Calculated properties

low-density amorphous InGaZnO4 (5.24 g/cm³), 10 O atoms (those within 4 Å of the defect) at an O vacancy (charge 0; the missing O was bonded to 2 In and 1 Zn; nearest metals In at 1.8 Å, Zn at 2.1 Å, In at 2.5 Å, Ga at 3.1 Å and Ga at 3.6 Å) by r2SCAN meta-GGA (remark: not checked against measurements; a learned potential made the glass) => average initial-state O 1s core-level binding energy shift relative to the same atoms in the defect-free structure 0.07 eV